First-principles data

With MACE-MPA-0 (machine-learned potential), we obtain for hexagonal ScCuIn in P-62m an E_f of -0.36 eV atom⁻¹.

With SCAN, we obtain for a substitutional Cr impurity at the Si site in monoclinic Si2CN4 in Pc (1 out of 8) a computed largest eigenvalue gap in the neighborhood of the Fermi level of 1.787 eV and a computed occupied-unoccupied gap of 1.787 eV.